First-principles data

* amorphous InGaZnO4, O atom (bonded to 2 In and 2 Ga; 2.80 Å from the defect) at an O vacancy (charge 0; the missing O was bonded to 3 In and 1 Ga; nearest metals In at 1.9 Å, In at 2.0 Å, In at 2.5 Å, Ga at 2.5 Å and Ga at 2.9 Å): HSE06 on r2SCAN geometries (remark: such values missed their lab check; a learned potential made the glass; the sign means little, as η is near 1) ¹⁷O NMR quadrupolar coupling parameter C_Q -2.44 MHz